DFT results

DFT (r2SCAN) predicts that O vacancy with added N near the amorphous SiO2/amorphous InGaZnO4 interface (2.2 Å into the amorphous InGaZnO4 from interface 2) (remark: one site in one model; shallow levels aren't counted; the passivant doesn't stay bonded at the defect; includes a wider rearrangement of the stack; a more oxidized form may be more stable) has a most stable defect charge state with the Fermi energy at the amorphous InGaZnO4 valence-band edge of 5 e and a q at E_F = E_CBM of amorphous InGaZnO4 of -1 e.